First-principles data

We ran r2SCAN meta-GGA on Ca₃YNi₈ (R3m) and found that its bulk modulus K is 107 GPa.
We ran r²SCAN+rVV10 on Ni3P2S8 (P-3m1) and found that its bulk modulus K is 23 GPa.
We ran r2SCAN meta-GGA on Ba₄SnF₁₀ (I4/m) and found that its bulk modulus K is 64 GPa.
We ran r²SCAN+rVV10 on SrAg₂GeSe₄ (I222) and found that its bulk modulus K is 44 GPa.